{"compound": "BiSbTe3", "space_group": "C2/m", "method": "DFT-LDA", "remark": "doubtful", "DOS within ~0.2 eV of E_F [states/eV per atom]": 0.052}
{"compound": "TiMoSSe3", "space_group": "P3m1", "system": "same cell size and shape as WMoSSe3", "method": "r2SCAN+rVV10", "DOS within ~0.2 eV of E_F [states/eV per atom]": 0.153}
{"compound": "CuGaSe2", "space_group": "P4/mmm", "method": "DFT (PBE)", "DOS within ~0.2 eV of E_F [states/eV per atom]": 0.403, "Fermi velocity averaged over the Fermi surface [10⁵ m/s]": 7.541}
{"compound": "Ge2SiC", "space_group": "Pmm2", "method": "DFT (PBEsol)", "DOS within ~0.2 eV of E_F [states/eV per atom]": 0.151}